compound, space group, functional, remark, result
Y6Sb2TeSe3, "C2/m, No. 12", r²SCAN+rVV10, -, C11 174 GPa; C12 23.4 GPa; C13 29.3 GPa; C22 129 GPa; C23 71.7 GPa; C33 125 GPa
YAuTe2, Ima2, r²SCAN+rVV10, -, C44 17.8 GPa; C55 22.0 GPa; C66 53.3 GPa
Li2In2GeSe6, "Cc, No. 9", r²SCAN+rVV10, -, C46 -1.4 GPa
Y2AuSi3, "Fmmm, No. 69", DFT (r2SCAN), -, C11 237 GPa; C12 52.8 GPa; C13 95.3 GPa; C22 144 GPa; C23 55.2 GPa; C33 238 GPa
TaRh4In3, "P4/mmm, No. 123", DFT (r2SCAN), -, C11 235 GPa; C12 124 GPa; C13 147 GPa; C33 233 GPa; C44 85.8 GPa; C66 67.0 GPa
La3Si2O7Cl3, P21, DFT (r2SCAN), -, C11 145 GPa; C12 56.1 GPa; C13 59.5 GPa; C22 132 GPa; C23 52.8 GPa; C33 155 GPa
MgRuIn4, "I4/mcm, No. 140", DFT (r2SCAN), -, C11 84.5 GPa; C12 74.4 GPa; C13 58.1 GPa; C33 99.8 GPa; C44 22.8 GPa; C66 17.5 GPa
V2Si, "Pnma, No. 62", DFT (r2SCAN), -, C44 132 GPa; C55 98.9 GPa; C66 160 GPa
Nb2O3, "R-3, No. 148", DFT (r2SCAN), -, C11 250 GPa; C12 118 GPa; C13 103 GPa; C33 244 GPa; C44 86.6 GPa; C14 23.6 GPa
W2Mo8Cr, C2/m, DFT (r2SCAN), -, C11 464 GPa; C12 147 GPa; C13 158 GPa; C22 469 GPa; C23 149 GPa; C33 469 GPa
CaCuScTeS2, "Cmcm, No. 63", DFT (r2SCAN), elastically unstable, C11 146 GPa; C12 31.1 GPa; C13 14.2 GPa; C22 75.7 GPa; C23 20.5 GPa; C33 94.9 GPa
Mn3Fe3Si2, "R3m, No. 160", DFT (r2SCAN), -, C11 277 GPa; C12 96.3 GPa; C13 51.0 GPa; C33 293 GPa; C44 50.9 GPa; C14 -64.9 GPa
CaBiO(PO4), "P-1, No. 2", DFT (r2SCAN), -, C45 25.1 GPa; C46 6.6 GPa; C56 8.3 GPa
ScWMoO6, P-31c, r²SCAN+U, -, C11 358 GPa; C12 161 GPa; C13 126 GPa; C33 203 GPa; C44 117 GPa; C15 19.9 GPa
Na2MnGeO4, "Pc, No. 7", r²SCAN+U, -, C44 32.2 GPa; C55 34.4 GPa; C66 21.8 GPa; C15 -0.1 GPa; C25 -0.8 GPa; C35 0.3 GPa
Ag2CuAuF6, P-1, DFT (r2SCAN), -, C11 95.2 GPa; C12 48.1 GPa; C13 71.4 GPa; C22 58.9 GPa; C23 40.8 GPa; C33 81.6 GPa
Ca2YMgS4, "P2/m, No. 10", DFT (r2SCAN), -, C46 14.0 GPa
NH4Li(NH3)4PNH2S3·NH3, "P-1, No. 2", r²SCAN+rVV10, -, C11 28.0 GPa; C12 7.2 GPa; C13 10.6 GPa; C22 22.7 GPa; C23 10.1 GPa; C33 32.9 GPa
Cs3VS4, Pnma, r²SCAN+rVV10, -, C11 33.3 GPa; C12 15.5 GPa; C13 12.3 GPa; C22 26.7 GPa; C23 15.2 GPa; C33 34.0 GPa
Ta2Nb5W5, "C2/m, No. 12", DFT (r2SCAN), -, C46 0.3 GPa
Ca2RhNbO6, P21/c, DFT (r2SCAN), -, C46 -5.7 GPa
ordered NiGe0.75Si0.25, "Pm, No. 6", DFT (r2SCAN), -, C11 243 GPa; C12 154 GPa; C13 105 GPa; C22 204 GPa; C23 121 GPa; C33 208 GPa
ordered In0.125Ga0.875Sb, "F-43m, No. 216", r²SCAN+rVV10, -, C11 84.5 GPa; C12 38.9 GPa; C44 41.2 GPa
ZrIr6Si4, P-6m2, DFT (r2SCAN), -, C11 429 GPa; C12 189 GPa; C13 205 GPa; C33 412 GPa; C44 95.4 GPa
V2RuGe, "Ama2, No. 40", DFT (r2SCAN), -, C44 142 GPa; C55 108 GPa; C66 113 GPa
BiSbAs2, "Pm, No. 6", r²SCAN+rVV10, -, C44 18.3 GPa; C55 17.7 GPa; C66 50.5 GPa; C15 7.7 GPa; C25 10.2 GPa; C35 16.0 GPa
CaPdPt, Imma, DFT (r2SCAN), -, C11 223 GPa; C12 77.3 GPa; C13 101 GPa; C22 184 GPa; C23 99.1 GPa; C33 177 GPa
Cu2MgSnTe4, "I-4, No. 82", r²SCAN+rVV10, -, C11 66.4 GPa; C12 42.0 GPa; C13 41.4 GPa; C33 65.7 GPa; C44 27.4 GPa; C66 27.0 GPa
Ba2IrPdIn4, "Amm2, No. 38", DFT (r2SCAN), -, C11 87.0 GPa; C12 57.7 GPa; C13 28.7 GPa; C22 100 GPa; C23 33.4 GPa; C33 47.0 GPa
ZrMoO4, "C2/m, No. 12", r²SCAN+U, -, C11 420 GPa; C12 24.6 GPa; C13 155 GPa; C22 450 GPa; C23 169 GPa; C33 480 GPa
In5Se6, "C2/m, No. 12", r²SCAN+rVV10, -, C11 91.2 GPa; C12 35.9 GPa; C13 33.7 GPa; C22 96.4 GPa; C23 34.6 GPa; C33 69.2 GPa
Ba7Nb3O15, P1, DFT (r2SCAN), -, C45 -1.6 GPa; C46 1.9 GPa; C56 0.1 GPa